We ran HSE06 on a neutral zirconium antisite on the hafnium site (ZrHf) in Y2HfZrN4 in P2/m (32-atom cell, from the pure elements) (remark: doubtful: it includes the strain energy of another functional's geometry) and found that its defect formation energy is -0.1 eV.

When Ba2Lu2CuAgS6 in Amm2 is calculated with PBEsol, the atomic volume is 22 Å³ per atom.

We ran r²SCAN on Sr3CaZn4O8 in Pm and found that its alloy formation enthalpy from the Pnma parent compounds SrZnO2 and CaZnO2 is 10.10 meV atom⁻¹.

When MgCd7SSe7 in P3m1 is calculated with HSE06, the calculated largest gap near EF is 1.709 eV and the calculated ε(lowest unoccupied) − ε(highest occupied) is 1.709 eV.

When Nb8NiPt3 in C2/m is calculated with r²SCAN, the calculated band-gap energy is 0.0 eV.

We ran r²SCAN on the neutral xenon interstitial (Xe_i) in LaRu in P63/mmc (32-atom cell, from the pure elements) (remark: doubtful) and found that its defect formation energy is 6.1 eV.

When a neutral lead antisite on the tellurium site (PbTe) in rock salt PbTe (32-atom cell) is calculated with r²SCAN, the mean outward relaxation of the nearest neighbours around the defect is 0.009 angstrom and the maximum host-atom displacement is 0.010 angstrom.

When the (100) HfTaAu surface in P4/nmm (5.1 Å film) is calculated with optB88-vdW, the density of states within about 0.2 eV of the Fermi energy is 1.079 states/eV per atom.

When Co2PdNi in I-4m2 is calculated with EAM (force field), the polycrystalline shear modulus in the Voigt-Reuss-Hill approximation is 55.56 GPa, the E_VRH is 150.0 GPa, the single-crystal elastic constant C11 is 203.6 GPa, the single-crystal elastic constant C12 is 150.5 GPa, the single-crystal elastic constant C13 is 146.2 GPa and the single-crystal elastic constant C33 is 206.3 GPa.

When the (11-20) BaNi3 surface in R-3m (6.1 Å film) is calculated with HSE06, the net spin moment is 0.6 Bohr magnetons per atom.

When Sb6Se4S2Te3 in P-1 is calculated with r²SCAN (remark: doubtful: it includes the strain energy of another functional's geometry), the formation energy per atom is -0.2 eV/atom.

We ran HISS on the (010) Ca3Sc2HfAs6 surface in C2/m (11.8 Å film) (remark: doubtful: this k-mesh is coarse for a metal) and found that its ionization potential (IP) is 4.5 eV.

When the neutral silver self-interstitial (Ag_i) in Ca4MgAg in P4/mmm (24-atom cell) is calculated with rMS-RPBEl, the density of states within about 0.4 eV of the Fermi energy is 0.807 states/eV per atom.

We ran BLYP on a neutral platinum vacancy defect (VPt) (next to 6 In, 4 Pd and 2 Pt) in PtPdIn in C2/m (36-atom cell) and found that its density of states within about 0.4 eV of the Fermi energy is 0.372 states/eV per atom.

We ran SevenNet-l3i5 (machine-learned potential) on Au9In3Bi2Sb in R3 and found that its maximum zone-centre vibrational frequency of the computational cell is 135.4 cm-1.

We ran PBEsol on a fluorine atom occupying a nitrogen lattice site (FN) in delta′-NbN in P63/mmc (25% F) and found that its density of states within about 0.4 eV of the Fermi energy is 0.541 states/eV per atom.